r2SCAN gives Fe2GeS4 (P-42m) a largest atom-resolved magnetic moment of 3.13 Bohr magnetons, a spontaneous magnetization of 0.00 T and an E(lowest non-FM order) − E(FM) of -211 meV per magnetic atom. Experiment gives Fe2GeS4 (phase not stated) an ordered moment of 3.98 μB (for Fe, 4.2 K, Fe I site).